rVV10 run on Sn2ZnO2Cl2 in C2/m finished: harmonic mean of the directional hole effective masses = 1.060 m₀
DFT-r2SCAN run on KNaTl2Cl4 in P2/m finished: calculated band gap = 3.5 eV